First-principles data

ZrMoSe₃Te (#156) was studied in r2SCAN+rVV10, where its density of states within about 0.2 eV of the Fermi energy equals 0.234 states/eV per atom.
IrCo₃Al₄ (#123) was studied in GGA-PBEsol, where its density of states within about 0.2 eV of the Fermi energy equals 0.465 states/eV per atom, its G_Hill equals 118.8 GPa, its VRH-averaged elastic modulus E equals 299.1 GPa, its C11 equals 316.1 GPa, its C12 equals 165.3 GPa and its C13 equals 136.6 GPa.
CaRuNiSi₂ (#119) (in the unit cell of CaRuPtSi₂) was studied in r²SCAN, where its density of states within about 0.2 eV of the Fermi energy equals 0.454 states/eV per atom, its intraband plasma frequency ωp (isotropic average) equals 4.202 eV, its intraband plasma frequency ωp (E ∥ ab) equals 4.018 eV, its c-axis unscreened plasma energy equals 4.547 eV, its ⟨ρλ⟩ (orientational average) equals 15.47 10⁻¹⁶ Ω m² and its (ρλ)_ab equals 15.99 10⁻¹⁶ Ω m².
Zr₂ZnIn (#65) was studied in revTPSS, where its density of states within about 0.2 eV of the Fermi energy equals 0.719 states/eV per atom and its ⟨vF⟩ equals 3.487 10⁵ m/s.
La₂AlSi (#38) was studied in BEEF-vdW, where its density of states within about 0.2 eV of the Fermi energy equals 0.960 states/eV per atom and its ⟨vF⟩ equals 2.436 10⁵ m/s.
YNiCuZn (R3m) was studied in BEEF-vdW, where its density of states within about 0.2 eV of the Fermi energy equals 0.584 states/eV per atom and its ⟨vF⟩ equals 5.128 10⁵ m/s.
Ta₂NbWO₆ (#146) was studied in TM, where its density of states within about 0.2 eV of the Fermi energy equals 0.605 states/eV per atom.
Within OFR2, NbHfAl (#74) is found to have a density of states within about 0.2 eV of the Fermi energy of 0.914 states/eV per atom.
Within N12, V3IrGeSi3 (R3) (on the lattice of Co3IrGeSi3) is found to have a density of states within about 0.2 eV of the Fermi energy of 0.766 states/eV per atom.
Sc₃Pd₂Ni (#123) (-2% [110] uniaxial strain) was studied in OFR2, where its density of states within about 0.2 eV of the Fermi energy equals 0.605 states/eV per atom and its uniaxial stress (tension positive) equals -2.453 GPa.
Within AM05, Ta₂V₃CN₄ (#156) is found to have a density of states within about 0.2 eV of the Fermi energy of 0.420 states/eV per atom.
Within HSE, TaCoSi (#63) is found to have a density of states within about 0.2 eV of the Fermi energy of 0.348 states/eV per atom.
Within DFT-LDA, TiVCSi (Pmm2) is found to have a density of states within about 0.2 eV of the Fermi energy of 0.662 states/eV per atom.
CsCl-type PdCu (ε_biax = -0.5% in the (111) plane) was studied in r²SCAN, where its density of states within about 0.2 eV of the Fermi energy equals 0.813 states/eV per atom, its ⟨vF⟩ equals 3.468 10⁵ m/s, its strain energy Es equals 0.691 meV per atom and its mean in-plane normal stress in the tension-positive convention equals -1.706 GPa.
Sr₄AgAs (#10) was studied in rVV10, where its density of states within about 0.2 eV of the Fermi energy equals 0.665 states/eV per atom, its G_Hill equals 6.94 GPa, its VRH-averaged elastic modulus E equals 18.45 GPa, its Hill-averaged Poisson ratio equals 0.328, its isotropic aggregate VP equals 2.781 km/s and its polycrystalline shear wave velocity equals 1.406 km/s.
CdZnPb₂Bi₄ (#82) was studied in r²SCAN, where its density of states within about 0.2 eV of the Fermi energy equals 0.177 states/eV per atom.
Within HSE03, La₂Ir₂Au (#71) is found to have a density of states within about 0.2 eV of the Fermi energy of 0.547 states/eV per atom.
Ca₂Mg₃Pd₂ (#12) (ε_biax = +2% in the (001) plane) was studied in r2SCAN+rVV10, where its density of states within about 0.2 eV of the Fermi energy equals 0.497 states/eV per atom, its strain energy Es equals 3.981 meV per atom and its mean in-plane normal stress in the tension-positive convention equals 1.319 GPa.
Within HSE, Y2PdAg (P4/mmm) (-1% biaxial strain in the (110) plane) (remark: doubtful) is found to have a density of states within about 0.2 eV of the Fermi energy of 0.568 states/eV per atom and a ⟨vF⟩ of 6.664 10⁵ m/s.
Within BEEF-vdW, Ba₂AlSi₃ (#44) (in the unit cell of Ca₂AlSi₃) is found to have a density of states within about 0.2 eV of the Fermi energy of 0.462 states/eV per atom.
Within OFR2, RhAu2Zn4 (I4/mmm) is found to have a density of states within about 0.2 eV of the Fermi energy of 0.286 states/eV per atom.
Fe₂Al (#140) was studied in GGA-PBEsol, where its density of states within about 0.2 eV of the Fermi energy equals 0.777 states/eV per atom, its spin polarisation of the electronic states near the Fermi level equals -38.82 % and its maximum local spin moment equals 2.175 μB.
Within optB88-vdW+U, corundum V₂O₃ is found to have a density of states within about 0.2 eV of the Fermi energy of 0.139 states/eV per atom, a spin polarisation of the electronic states near the Fermi level of 100 % and a maximum local spin moment of 1.922 μB. Experiment gives it an ordered moment of 1.2 μB (for V).
NbMo₂Pt (#131) was studied in GGA-PBEsol, where its density of states within about 0.2 eV of the Fermi energy equals 1.161 states/eV per atom, its G_Hill equals 95.36 GPa, its VRH-averaged elastic modulus E equals 255.5 GPa, its C11 equals 502.2 GPa, its C12 equals 159.2 GPa and its C13 equals 151.1 GPa.
Ti₂TaRe₃ (#156) was studied in M06-SX, where its density of states within about 0.2 eV of the Fermi energy equals 0.474 states/eV per atom.
Within MS-PBEl, WNbC₂ (#25) is found to have a density of states within about 0.2 eV of the Fermi energy of 0.609 states/eV per atom and a ⟨vF⟩ of 3.734 10⁵ m/s.
SrPt₂Zn₃ (#191) was studied in HSE, where its density of states within about 0.2 eV of the Fermi energy equals 0.322 states/eV per atom.
IrCu2Zn (I4/mmm) was studied in r²SCAN, where its density of states within about 0.2 eV of the Fermi energy equals 0.555 states/eV per atom, its ⟨vF⟩ equals 4.335 10⁵ m/s, its intraband plasma frequency ωp (isotropic average) equals 5.024 eV, its intraband plasma frequency ωp (E ∥ ab) equals 5.068 eV, its c-axis unscreened plasma energy equals 4.934 eV and its ⟨ρλ⟩ (orientational average) equals 10.40 10⁻¹⁶ Ω m².
Within r²SCAN, CaInSe₂ (#123) is found to have a density of states within about 0.2 eV of the Fermi energy of 0.268 states/eV per atom, a ⟨vF⟩ of 7.495 10⁵ m/s, a G_Hill of 23.04 GPa, a VRH-averaged elastic modulus E of 60.53 GPa, a C11 of 90.27 GPa and a C12 of 39.39 GPa.
TaAlRu₃ (#63) was studied in optB88-vdW, where its density of states within about 0.2 eV of the Fermi energy equals 0.645 states/eV per atom.
Sc₃Rh₃Ge₂Si (#189) was studied in vdW-DF2, where its density of states within about 0.2 eV of the Fermi energy equals 0.397 states/eV per atom.
Within BLYP, Pt₃Au₂ (#166) (+4.5% [112̄0]/[0001] shear strain) is found to have a density of states within about 0.2 eV of the Fermi energy of 0.978 states/eV per atom.